DFT results

With DFT (LDA), we obtain for ZrNaRbF<sub>6</sub> in P312 a wavenumber of the lowest-lying optical phonon at the Brillouin zone centre (negative if imaginary) of 40.13 cm-1.
With DFT (r2SCAN), we obtain for ZnCo<sub>4</sub>Nb<sub>3</sub> in R-3m a wavenumber of the lowest-lying optical phonon at the Brillouin zone centre (negative if imaginary) of 123.5 cm-1.
Calculations on Zn<sub>4</sub>ScMg in Pmmm with DFT (PBEsol) yield a wavenumber of the lowest-lying optical phonon at the Brillouin zone centre (negative if imaginary) of 80.68 cm-1.
Calculations on V<sub>4</sub>ScZr<sub>3</sub>Ge<sub>4</sub> in I4mm with DFT (r2SCAN) yield a wavenumber of the lowest-lying optical phonon at the Brillouin zone centre (negative if imaginary) of 119.7 cm-1.
Calculations on ordered SrSe<sub>0.8</sub>Te<sub>0.2</sub> in Immm (uniaxially strained by +3.6% along [001], zero transverse strain) with DFT (PBEsol) yield a wavenumber of the lowest-lying optical phonon at the Brillouin zone centre (negative if imaginary) of 56.78 cm-1, a relative permittivity ε<sub>r</sub> (electronic contribution, averaged over directions) of 5.499 and a n<sub>∞</sub> (orientational average) of 2.345.
With optB86b-vdW, we obtain for L12 Pd<sub>3</sub>Pt (-3% biaxial (001) strain at constant perpendicular cell length) a wavenumber of the lowest-lying optical phonon at the Brillouin zone centre (negative if imaginary) of 148.8 cm-1.
Calculations on cubic perovskite strontium ferrate(IV) in Pm-3m with hybrid DFT (HSE06) yield a wavenumber of the lowest-lying optical phonon at the Brillouin zone centre (negative if imaginary) of 162.2 cm-1.
Calculations on LaPdGe2Si in I4mm (+2% biaxial strain in the (100) plane, other dimensions held) with DFT (PBEsol) yield a wavenumber of the lowest-lying optical phonon at the Brillouin zone centre (negative if imaginary) of 85.78 cm-1.
With DFT (r2SCAN), we obtain for double perovskite strontium aluminum niobate (remark: doubtful: two programs disagree under PBEsol) a wavenumber of the lowest-lying optical phonon at the Brillouin zone centre (negative if imaginary) of 59.85 cm-1.
Calculations on InAl3Sb4 in P3m1 (+3% biaxial strain in the (11-20) plane) with DFT (PBEsol) yield a wavenumber of the lowest-lying optical phonon at the Brillouin zone centre (negative if imaginary) of 32.64 cm-1.
Calculations on rubidium iodate in R3m (lattice parameters set to CsIO<sub>3</sub> values) with r2SCAN+D4 yield a wavenumber of the lowest-lying optical phonon at the Brillouin zone centre (negative if imaginary) of 57.25 cm-1, a relative permittivity ε<sub>r</sub> (electronic contribution, averaged over directions) of 3.024, a n<sub>∞</sub> (orientational average) of 1.739 and a birefringence (n<sub>e</sub> − n<sub>o</sub>) of -0.124.
With hybrid DFT (HSE06), we obtain for NbCrSr<sub>2</sub>O<sub>6</sub> in C2/m (remark: not the ground state) a wavenumber of the lowest-lying optical phonon at the Brillouin zone centre (negative if imaginary) of 27.44 cm-1.
Calculations on NbHfF<sub>6</sub> in Fm-3m with MACE-MPA-0 (machine-learned potential) yield a wavenumber of the lowest-lying optical phonon at the Brillouin zone centre (negative if imaginary) of 52.62 cm-1.
With DFT (PBEsol), we obtain for Li2CdI4 in P-42m a wavenumber of the lowest-lying optical phonon at the Brillouin zone centre (negative if imaginary) of 39.01 cm-1, a relative permittivity ε<sub>r</sub> (electronic contribution, averaged over directions) of 3.896, a n<sub>∞</sub> (orientational average) of 1.974 and a birefringence (n<sub>e</sub> − n<sub>o</sub>) of -0.005.
With DFT (PBEsol), we obtain for In<sub>2</sub>Ti<sub>2</sub>N in R-3m a wavenumber of the lowest-lying optical phonon at the Brillouin zone centre (negative if imaginary) of 55.27 cm-1, an ab-plane electron-phonon resistivity at 300 K of 22.20 μΩ·cm, a phonon-limited electrical resistivity ρ<sub>c</sub> at 300 K of 69.75 μΩ·cm, an electron-phonon coupling strength λ of 0.443 and a mean free path of electrons at 300 K of 8.065 nm.
With PET-OMat-S (machine-learned potential), we obtain for MnGaGe in P4/nmm (+2.25% shear strain between [110] and [001]) a wavenumber of the lowest-lying optical phonon at the Brillouin zone centre (negative if imaginary) of 85.06 cm-1.